Computed values

We ran CCSD(T)//ωB97X-D3(BJ) on the gas-phase dissociation Sn(OMe)4 → Sn(OMe)3 + OCH3 (remark: not checked against measurements) and found that its bond dissociation energy at 0 K is 3.27 eV. When the gas-phase dissociation GaCl2(NMe3) → GaCl(NMe3) + Cl is calculated with CCSD(T)//ωB97X-D3(BJ) (remark: not checked against measurements), the bond dissociation energy at 0 K is 2.67 eV. We ran PBE0-D3(BJ)//ωB97X-D3(BJ) on the gas-phase dissociation Te(NH2)(NEt2) → Te(NEt2) + NH2 (remark: not checked against measurements) and found that its bond dissociation energy at 0 K is 2.11 eV. We ran CCSD(T)//ωB97X-D3(BJ) on the unimolecular gas-phase decomposition of Fe(CO)3(NH3) to Fe(CO)2(NH3) + CO (remark: not checked against measurements; some of this molecule's thresholds have a large triples correction; spin-contaminated) and found that its bond dissociation energy at 0 K is 1.71 eV. We ran ωB97M-V//ωB97X-D3(BJ) on the gas-phase dissociation Hf(vinyl)(NMe2)3 → Hf(NMe2)3 + C2H3 (remark: not checked against measurements) and found that its bond dissociation energy at 0 K is 3.97 eV. When the gas-phase dissociation LaCp2(SiH3) → LaCp(SiH3) + Cp is calculated with B2GP-PLYP-D3(BJ)//ωB97X-D3(BJ) (remark: not checked against measurements), the bond dissociation energy at 0 K is 4.64 eV. We ran B2GP-PLYP-D3(BJ)//ωB97X-D3(BJ) on the gas-phase dissociation YH(NEtMe)2 → Y(NEtMe)2 + H (remark: not checked against measurements) and found that its bond dissociation energy at 0 K is 2.97 eV. We ran CCSD(T)//ωB97X-D3(BJ) on the gas-phase dissociation SnCl3(OSiH3) → SnCl3 + SiH3O (remark: not checked against measurements) and found that its bond dissociation energy at 0 K is 3.98 eV. When the gas-phase dissociation CoCp(CO)(SMe2) → CoCp(SMe2) + CO is calculated with B2GP-PLYP-D3(BJ)//ωB97X-D3(BJ) (remark: not checked against measurements; a ground state's spin is unsure), the bond dissociation energy at 0 K is 2.22 eV. We ran B2GP-PLYP-D3(BJ)//ωB97X-D3(BJ) on the gas-phase dissociation CoCp(chd) → CoCp + chd (chd: 1,3-cyclohexadiene) (remark: not checked against measurements) and found that its bond dissociation energy at 0 K is 3.52 eV. When the gas-phase dissociation ZrPh(OMe)3 → Zr(OMe)3 + Ph is calculated with PBE0-D3(BJ)//ωB97X-D3(BJ) (remark: not checked against measurements), the bond dissociation energy at 0 K is 3.40 eV. We ran PBE0-D3(BJ)//ωB97X-D3(BJ) on the gas-phase dissociation SbMe2(tBu) → SbMe(tBu) + CH3 (remark: not checked against measurements) and found that its bond dissociation energy at 0 K is 2.47 eV. When the gas-phase dissociation CrO2(OH)(OiPr) → CrO2(OiPr) + OH is calculated with r2SCAN-D4//ωB97X-D3(BJ) (remark: not checked against measurements; the double hybrid and the other functionals disagree), the bond dissociation energy at 0 K is 3.81 eV. When the unimolecular gas-phase decomposition of Co(OAc)3 to Co(OAc)2 + OAc is calculated with ωB97M-V//ωB97X-D3(BJ) (remark: not checked against measurements), the bond dissociation energy at 0 K is 2.22 eV. When the gas-phase dissociation SeMe(OSiMe3) → SeMe + OSiMe3 is calculated with r2SCAN-D4//ωB97X-D3(BJ) (remark: not checked against measurements), the bond dissociation energy at 0 K is 2.62 eV. When the gas-phase dissociation TiH(iPr)3 → TiH(iPr)2 + iPr is calculated with r2SCAN-D4//ωB97X-D3(BJ) (remark: not checked against measurements), the bond dissociation energy at 0 K is 2.23 eV. When the gas-phase dissociation ZrH(vinyl)3 → Zr(vinyl)3 + H is calculated with r2SCAN-D4//ωB97X-D3(BJ) (remark: not checked against measurements), the bond dissociation energy at 0 K is 2.89 eV. We ran B2GP-PLYP-D3(BJ)//ωB97X-D3(BJ) on the gas-phase dissociation Zr(GeH3)(NMe2)3 → Zr(NMe2)3 + GeH3 (remark: not checked against measurements) and found that its bond dissociation energy at 0 K is 3.08 eV. We ran ωB97M-V//ωB97X-D3(BJ) on the gas-phase dissociation V(NHMe)4 → V(NHMe)3 + NHMe (remark: not checked against measurements) and found that its bond dissociation energy at 0 K is 3.04 eV. We ran r2SCAN-D4//ωB97X-D3(BJ) on the gas-phase dissociation MnCp(CO)(NH3) → Mn(CO)(NH3) + Cp (remark: not checked against measurements; a ground state's spin is unsure) and found that its bond dissociation energy at 0 K is 3.63 eV. When the gas-phase dissociation PMe2(tBu) → PMe(tBu) + CH3 is calculated with CCSD(T)//ωB97X-D3(BJ) (remark: not checked against measurements), the bond dissociation energy at 0 K is 3.11 eV. When the gas-phase dissociation GeH3(hmds) → GeH2(hmds) + H (hmds: bis(trimethylsilyl)amido) is calculated with ωB97M-V//ωB97X-D3(BJ) (remark: not checked against measurements), the bond dissociation energy at 0 K is 3.44 eV. We ran CCSD(T)//ωB97X-D3(BJ) on the gas-phase dissociation FeCpH(CO) → FeCp(CO) + H (remark: not checked against measurements; some of this molecule's thresholds have a large triples correction) and found that its bond dissociation energy at 0 K is 2.37 eV. When the gas-phase dissociation MoEtCl4 → MoEtCl3 + Cl is calculated with CCSD(T)//ωB97X-D3(BJ) (remark: not checked against measurements; some of this molecule's thresholds have a large triples correction), the bond dissociation energy at 0 K is 2.20 eV.